Simulation summary

| formula | space group | method | result |
|---|---|---|---|
| (201)-oriented Sc4Sb3S surface | Cmmm, No. 65 | DFT-r2SCAN | γ_surf 0.49 J m-2 |
| ScTe3 | P21/m, No. 11 | DFT-HSE06 | calculated bandgap energy 0.00 eV |
| SrMgCl4 | P2/c, No. 13 | DFT-HSE06 | calculated bandgap energy 6.52 eV |
| (011)-oriented ScHf5Si4 surface | Amm2, No. 38 | DFT-r2SCAN | γ_surf 2.09 J m-2 |